[rSCAN] Cd2Hf3MgN6 (space group P31m) (remark: doubtful: it includes the strain energy of another functional's geometry): mixing enthalpy with respect to P3m1 MgHfN2 and P3m1 CdHfN2 = 0.767 meV/atom